Calculated properties

crystal; symmetry; system; functional; remark; result
Sn3Ge3Si8; R3m; As substituting for Ge (site 3 of 3), 1 in 9; PBEsol; doubtful: it relaxed to a cell whose proportions differ from the given one's by over 8%; average DOS within approximately ±0.4 eV of the Fermi level 0.155 states/eV per atom
HfZrCoSi2; I-4m2; -; SevenNet-l3i5 (machine-learned potential); -; volume per atom 17 A^3/atom
K3ScTa2O9; P-3m1; W dopant on a Ta site (WTa), with 16.7% tungsten; r2SCAN+D3(BJ)-ATM; -; average DOS within approximately ±0.4 eV of the Fermi level 0.497 states/eV per atom
Ba2SrTeO6; R-3; -; HSE06; -; "calculated largest Eg near the Fermi energy 5.280 eV; calculated HOMO-LUMO gap 5.280 eV"
CaCuPtO4; Imma; -; PBEsol0; -; "calculated largest Eg near the Fermi energy 3.539 eV; calculated HOMO-LUMO gap 3.539 eV; maximum spin magnetic moment on a single atom 0.702 μ_B"
Rb3K2AgSb2; R-3m; -; PBEsol; -; "elastic constant C33 40.30 GPa; elastic constant C44 3.68 GPa; Poisson's ratio (Hill) 0.301; longitudinal wave speed cL in a polycrystal 2.624 km/s; isotropic aggregate VS 1.400 km/s; ΘD (elastic) 138.3 K"
Sc6As5Te; C2/m; neutral Te-on-As antisite (site 1 of 3), 36-atom cell; MS1; doubtful: the average over energy may be far from the value at the Fermi level itself, and can even change the other way; average DOS within approximately ±0.4 eV of the Fermi level 0.244 states/eV per atom
kesterite-type Cu2ZnGeTe4; -; Mn dopant on a Zn site (MnZn), 1 of 4 replaced; r2SCAN; -; "cell length a 6.038 angstrom; unit-cell parameter c 12.01 angstrom; doped-site bond distance d_avg, averaged over the 4 nearest neighbours 2.695 angstrom; relative change in mean atomic volume 0.610 %"